Calculated properties

At the r²SCAN level, NiZr2N3 [P21/m] shows an average volume per atom of 13.0 Å³ per atom.
According to r²SCAN, double perovskite Ba$_{2}$ScSbO$_{6}$ has an average volume per atom of 13.9 Å³ per atom.
At the PBEsol level, Tl$_{2}$HfO$_{3}$ [Cmcm] shows an average volume per atom of 18.2 Å³ per atom.
At the r²SCAN level, Ti$_{6}$Al$_{4}$N$_{3}$ [R$\bar{3}$m] shows an average volume per atom of 13.4 Å³ per atom.
According to r2SCAN+rVV10, NaGeP [P6$_{3}$mc] has an average volume per atom of 21.3 Å³ per atom.
According to r2SCAN+rVV10, KNaSr$_{3}$Ir$_{8}$Si$_{8}$ [I4mm] has an average volume per atom of 18.7 Å³ per atom.
At the r²SCAN level, Na2La2AlNb2O10 [I4/mmm] shows an average volume per atom of 12.7 Å³ per atom.
According to r2SCANh, PdTi$_{7}$Si$_{16}$O$_{48}$ [P1] has an average volume per atom of 11.6 Å³ per atom.